First-principles data

We ran G0W0@ωB97X-D3(BJ)//ωB97X-D3(BJ) on gaseous SiOBr2 (name: dibromooxosilicon) (remark: not checked against measurements) and found that its binding energy of occupied level 10, counted from the highest, with levels of like energy grouped is 25.4 eV, its binding energy of occupied level 11, counted from the highest, with levels of like energy grouped is 25.9 eV and its binding energy of occupied level 12, counted from the highest, with levels of like energy grouped is 29.0 eV.